Calculated properties

Crystal	Space group	Case	Functional	Result
CaNiAl4	Cmcm	(021) surface, no spin	r2SCAN meta-GGA	work function Φ 3.5 eV
Al$_3$SiCN$_3$	P3m1	neutral $\mathrm{V_{N}}$, N-rich	r2SCAN meta-GGA	defect formation enthalpy ΔH$_f$ 6.3 eV